Computed values

IrCuO3 (space group C2/m) by SevenNet-l3i5 (machine-learned potential) (remark: doubtful: it relaxed to a cell whose proportions differ from the given one's by over 8%) -> ΔHf -0.61 eV/atom
RuRhZnSn (space group F-43m, #216) by LDA (remark: doubtful: it includes the strain energy of another functional's geometry) -> ΔHf -0.29 eV/atom